DFT results

Q: What does PET-MAD-S 1.6 (machine-learned potential) give for hafnium metal (Fm-3m)?
A: The longitudinal wave speed c_L in a polycrystal is 2.929 km/s, the isotropic aggregate V_S is 1.449 km/s and the θ_D^el is 171.6 K.
Experimentally, Hf (P63/mmc) has a longitudinal speed of sound of 3840 m/s, or 3.84 km/s (polycrystal) and a Debye temperature of 254 K. Experimentally, Hf (hcp, P63/mmc) has a transverse speed of sound of 2000 m/s.